{"compound": "Ag3In", "space_group": "P63/mmc, No. 194", "method": "hybrid DFT (HSE06)", "remark": "doubtful: it includes the strain energy of another functional's geometry", "formation energy [eV/atom]": -0.08}
{"compound": "NaCuCd4In2S8", "space_group": "Amm2, No. 38", "method": "SevenNet-l3i5 (machine-learned potential)", "formation energy [eV/atom]": -0.65}
{"compound": "La3Au2Si4", "space_group": "C2/m", "method": "PET-MAD-S 1.6 (machine-learned potential)", "formation energy [eV/atom]": -0.91}
{"compound": "In3Se4", "space_group": "R-3m, No. 166", "method": "r2SCAN+D3(BJ)", "formation energy [eV/atom]": -0.66}
{"compound": "Ga5N3As2", "space_group": "C2, No. 5", "method": "hybrid DFT (HSE06)", "formation energy [eV/atom]": -0.28}
{"compound": "SnHgS2", "space_group": "P-1", "method": "MACE-MPA-0 (machine-learned potential)", "formation energy [eV/atom]": -0.23}
{"compound": "ZnO", "space_group": "I4/m", "experimental value": "ZnO (hexagonal, P63mc): formation enthalpy = -350.5 kJ/mol (298 K)", "method": "DFT (PBEsol)", "formation energy [eV/atom]": -1.38}
{"compound": "In7GaSe5S3", "space_group": "Pm, No. 6", "method": "PBEsol+D3(BJ)", "remark": "doubtful: it includes the strain energy of another functional's geometry", "formation energy [eV/atom]": -0.52}
{"compound": "MgCdTe2", "space_group": "Cm, No. 8", "method": "DFT (PBEsol)", "formation energy [eV/atom]": -0.60}
{"compound": "Mn2VS4", "space_group": "C2/m, No. 12", "method": "DFT (r2SCAN)", "formation energy [eV/atom]": -1.07}
{"compound": "Au5Ag4Zn", "space_group": "P4/mmm, No. 123", "method": "hybrid DFT (HSE06)", "remark": "doubtful: it includes the strain energy of another functional's geometry", "formation energy [eV/atom]": -0.10}
{"compound": "Al2In2PAsSb2", "space_group": "Amm2, No. 38", "method": "WC", "formation energy [eV/atom]": -0.19}
{"compound": "Ti4AgAl5", "space_group": "P4/mmm, No. 123", "method": "hybrid DFT (HSE06)", "remark": "doubtful: it includes the strain energy of another functional's geometry", "formation energy [eV/atom]": -0.39}
{"compound": "Na2Li3SbO5", "space_group": "Cm, No. 8", "method": "MACE-MPA-0 (machine-learned potential)", "formation energy [eV/atom]": -1.81}
{"compound": "MgZnAl4O8", "space_group": "Amm2", "method": "SevenNet-0+D3(BJ) (machine-learned potential)", "formation energy [eV/atom]": -2.80}
{"compound": "La4MgIn3", "space_group": "R-3m, No. 166", "method": "r2SCAN+SOC", "remark": "doubtful: it includes the strain energy of another functional's geometry", "formation energy [eV/atom]": -0.54}
{"compound": "RbCO2", "space_group": "Pbam, No. 55", "method": "DFT (LDA)", "remark": "doubtful: it includes the strain energy of another functional's geometry", "formation energy [eV/atom]": -1.79}
{"compound": "LaPdNiSb2", "space_group": "P4/nmm, No. 129", "method": "BEEF-vdW", "remark": "doubtful: it includes the strain energy of another functional's geometry", "formation energy [eV/atom]": -0.79}
{"compound": "BaPbMgF6", "space_group": "Cmcm, No. 63", "method": "hybrid DFT (HSE06)", "formation energy [eV/atom]": -3.39}
{"compound": "La3Rh2NiSn3", "space_group": "P-62m, No. 189", "method": "hybrid DFT (HSE06)", "remark": "doubtful: it includes the strain energy of another functional's geometry", "formation energy [eV/atom]": -0.95}
{"compound": "AgCu5", "space_group": "Cmmm, No. 65", "method": "PET-OMAD-S (machine-learned potential)", "formation energy [eV/atom]": 0.05}
{"compound": "Pb4SnSe2STe2", "space_group": "Amm2, No. 38", "method": "DFT (r2SCAN)", "formation energy [eV/atom]": -0.51}
{"compound": "InBiTe2", "space_group": "R3m, No. 160", "method": "DFT (r2SCAN)", "formation energy [eV/atom]": -0.25}
{"compound": "K2MgZrSe3S", "space_group": "Pm, No. 6", "method": "DFT (r2SCAN)", "formation energy [eV/atom]": -1.60}